{"compound": "Pb3Sn2SeTe4", "space_group": "I4/mmm", "system": "(110) facet, d_slab = 6.3 Å", "method": "r2SCAN+rVV10", "EA [eV]": 3.39}
{"compound": "Nb2Ga3Al3", "space_group": "P-4m2", "system": "neutral missing gallium atom (site 3 of 3), 32-atom cell, μi = μi(pure element)", "method": "PET-OMat-S+D3(BJ) (machine-learned potential)", "energy of formation [eV]": 2.22}
{"compound": "Sc5As4S", "space_group": "I4/m", "method": "mBEEF", "DOS near EF (about ±0.4 eV) [states/eV per atom]": 0.236}
{"compound": "SrTcO3", "space_group": "C2/m", "system": "(110) facet, d_slab = 10.4 Å", "method": "HSE06", "theoretical E_gap [eV]": 1.67}
{"compound": "Mo2GaC", "space_group": "R3m", "system": "fluorine at the carbon position, site fraction 1/7", "method": "vdW-DF3-opt2", "DOS near EF (about ±0.4 eV) [states/eV per atom]": 0.567}
{"compound": "Ba5Cr5O14", "space_group": "P-3m1", "system": "F substituting for O (2-fold site), 1 in 14", "method": "HSE06", "remark": "not the ground state", "substitution energy E_sub [eV]": -1.42}
{"compound": "RbMgBi", "space_group": "P4/nmm", "system": "(100) surface, 9.9 Å film", "method": "LDA", "EA [eV]": 3.10}
{"compound": "Ti6O", "space_group": "C2/m", "method": "r2SCAN+rVV10", "DOS near EF (about ±0.4 eV) [states/eV per atom]": 0.791}